Ni/Ni(1 ML)/Cu(100) with the overlayer pseudomorphic, single adatom
functional: transition-state theory on RPBE with PBEsol's prefactor
remark: not checked against measurements; the added element's arrangement is assumed; the prefactor is assumed, and may be tenfold off
atomic exchange rate per path, adatom with surface atom, at 25 °C: 1.5e+06 s⁻¹
atomic exchange rate per path, adatom with surface atom, at 100 °C: 3e+07 s⁻¹
atomic exchange rate per path, adatom with surface atom, at 250 °C: 9.1e+08 s⁻¹
atomic exchange rate per path, adatom with surface atom, at 400 °C: 6e+09 s⁻¹

lone Cu adatom on the Bi-alloyed W(110) surface, with Bi in 25% of top-layer sites
functional: transition-state theory on PBEsol with r2SCAN+rVV10's prefactor
remark: not checked against measurements; the adatom is metastable, as it's lower once it enters or rearranges the surface; probably depends on the cell's size; the added element's arrangement is assumed; the prefactor is assumed, and may be tenfold off
atomic exchange rate per path, adatom with surface atom, at 25 °C: 0.00026 s⁻¹
atomic exchange rate per path, adatom with surface atom, at 100 °C: 0.52 s⁻¹
atomic exchange rate per path, adatom with surface atom, at 250 °C: 2900 s⁻¹
atomic exchange rate per path, adatom with surface atom, at 400 °C: 350000 s⁻¹

isolated Co adatom on a pseudomorphic Ni monolayer on Ru(0001)
functional: transition-state theory on RPBE with PBEsol's prefactor
remark: not checked against measurements; it's partly embedded in the top layer; the added element's arrangement is assumed; the prefactor is assumed, and may be tenfold off
atomic exchange rate per path, adatom with surface atom, at 25 °C: 27000 s⁻¹
atomic exchange rate per path, adatom with surface atom, at 100 °C: 1.2e+06 s⁻¹
atomic exchange rate per path, adatom with surface atom, at 250 °C: 9.6e+07 s⁻¹
atomic exchange rate per path, adatom with surface atom, at 400 °C: 1.1e+09 s⁻¹

individual Mo atom on the (100) surface of Fe
functional: transition-state theory on RPBE
remark: the same calculation in r2SCAN+rVV10 missed its lab check on barriers; the prefactor is assumed, and may be tenfold off
atomic exchange rate per path, adatom with surface atom, at 25 °C: 2400 s⁻¹
atomic exchange rate per path, adatom with surface atom, at 100 °C: 140000 s⁻¹
atomic exchange rate per path, adatom with surface atom, at 250 °C: 1.4e+07 s⁻¹
atomic exchange rate per path, adatom with surface atom, at 400 °C: 1.8e+08 s⁻¹